DFT results

Task: estimate the r²SCAN result for barium niobium nitride (Ba5NbN5) [No. 57].
Answer: K/μ 2.84, speed of sound (longitudinal) 4.10 km s⁻¹, transverse sound velocity 2.01 km s⁻¹, average acoustic velocity 2.26 km s⁻¹, Debye temperature θD 239 K and κL,min 0.57 W m⁻¹ K⁻¹

Task: estimate the r2SCAN+rVV10 result for La6CBi3 [No. 14].
Answer: lanthanum 5d occupation number per atom 2.0, lanthanum 4f occupation number per atom 0.2, lanthanum 4f band centre (filled states only, Fermi level at zero) -1.51 eV, carbon 2p occupation number per atom 3.1, carbon 2p band centre (filled states only, Fermi level at zero) -1.93 eV and bismuth 6s occupation number per atom 1.6

Task: estimate the r2SCAN+U+rVV10 result for Mn3SnBr8 [R-3m].
Answer: Mn-site Vzz -1.10 ×10²¹ V/m², asymmetry parameter of the electric field gradient at Mn 0.95, magnitude of the Mn quadrupole coupling constant 8.76 MHz, highest nuclear quadrupole resonance frequency of manganese 2.34 MHz, Sn-site Vzz 2.30 ×10²¹ V/m² and asymmetry parameter of the electric field gradient at Sn 0.00

Q: What does r²SCAN give for Pd2Pt3Sb2 [C2/m]?
A: The N(EF) with SOC is 0.42 per eV per atom.

Q: What does r²SCAN give for Cd3SnS2F6 [No. 12]?
A: The m*_DOS (electrons) is 0.33 m_e, the Nc at 300 K is 4.8e+18 per cm³, the gap to the next-higher conduction band is 2.69 eV, the effective mass of holes is 2.5 m_e, the hole DOS effective mass is 6.4 m_e and the valence band effective density of states Nv at 300 K is 4.1e+20 per cm³.

Task: estimate the r2SCAN shifted to the HSE06 gap result for K3GdGe3O8(OH)2 [No. 62].
Answer: direct-transition absorption onset at α = 1 × 10⁴ cm⁻¹ 5.80 eV, calculated onset–gap separation (E_onset − E_gap) 0.28 eV, direct-transition absorption onset at α = 10 × 10⁴ cm⁻¹ 6.73 eV, direct absorption coefficient at 589 nm 0.00 per μm and ideal solar cell efficiency η (thickness L = 0.5 μm, direct absorption) 0.0 %

Q: What does HSE06 give for manganese tantalum vanadium oxide (MnTaV2O8) [No. 65]?
A: The calculated minimum vertical gap between the valence and conduction bands is 2.20 eV and the bandgap calculated with spin–orbit coupling (SOC) is 1.98 eV.

Task: estimate the r²SCAN result for Pd2PtSb4 [C2/m].
Answer: 11 component of the elastic stiffness tensor in Voigt notation 168 GPa, 12 component of the elastic stiffness tensor in Voigt notation 74.4 GPa, 13 component of the elastic stiffness tensor in Voigt notation 52.8 GPa, 22 component of the elastic stiffness tensor in Voigt notation 154 GPa, 23 component of the elastic stiffness tensor in Voigt notation 83.8 GPa and 33 component of the elastic stiffness tensor in Voigt notation 149 GPa

Task: estimate the r2SCAN+rVV10 result for lanthanum aluminum telluride (La5Al2Te2) [No. 64].
Answer: modulus of elasticity in shear 22.5 GPa, E-modulus 58.7 GPa, Poisson's ratio 0.31, theoretical density 5.79 g cm⁻³, bulk modulus −V(∂P/∂V) 50.3 GPa and universal anisotropy index (5G_V/GR + KV/KR − 6) 0.43

Q: What does r2SCAN+U give for Sr3Fe2O5Cl2 [I4/mmm]?
A: The NN Fe–O separation is 1.88 angstrom, the NN Sr–O separation is 2.54 angstrom and the NN Fe–Cl separation is 3.00 angstrom.

Q: What does r²SCAN give for HfTi2Si [Cmcm]?
A: The average volume of hafnium atoms by Bader partitioning is 18.8 Å3, the average volume of titanium atoms by Bader partitioning is 13.8 Å3 and the average volume of silicon atoms by Bader partitioning is 23.2 Å3.

Task: estimate the r2SCAN+rVV10 result for Bi2Se2S [R3m].
Answer: barycentre of the filled part of the S 3p band referenced to the valence band edge Ev -2.41 eV